According to GGA-PBE, CuAgCl2 [P-4m2] (remark: doubtful: the cell and its end members may not have kept one structure) has an energy of mixing from CuCl and AgCl in the F-43m structure of 5.237 meV/atom.